First-principles data

Crystal, Space group, System, Functional, Remark, Total spin magnetic moment of the cell [Bohr magnetons], Largest atomic spin magnetic moment [Bohr magnetons]
orthorhombic LiScTi₂O₆, "Pmc2₁, #26", "neutral titanium on the scandium site, 40 atoms per supercell", WC, -, 1, 0.584
tetragonal In₂Al₂AsSb₃, "P-4m2, #115", "neutral antimony on the indium site, 32 atoms per supercell", SCAN+rVV10, -, 0.066, 0.007
orthorhombic ScZnCrO₄, "Imma, #74", "neutral zinc vacancy, 28 atoms per supercell", optB88-vdW, -, 0.005, 2.303
tetragonal ThNAt, "P4/nmm, #129", "germanium substitutional on nitrogen, 1-in-8 replacement", optB88-vdW, -, 0.992, 0.244
Cu2HgSnS4, I-42m, "Mo substituting for Hg, 1 in 4", DFT (PBEsol), "doubtful: the moment doesn't fit the electron count, so bands are partly filled on this k-mesh", 0.995, 0.578
hexagonal GeSi₂, "P6₃/mmc, #194", "magnesium substitutional on silicon (next to 4 Si), 1-in-24 replacement", r2SCAN meta-GGA, "doubtful: the moment doesn't fit the electron count, so bands are partly filled on this k-mesh", 0.623, 0.054
rhombohedral BaOsF₆, "R-3m, #166", "potassium substitutional on barium, 1-in-4 replacement", DFT (PBEsol), -, 9, 1.259
rhombohedral In₂Al₅As₇, "R3m, #160", "lead substitutional on indium (site 1 of 2), 1-in-6 replacement", r²SCAN+rVV10, doubtful, 0.250, 0.043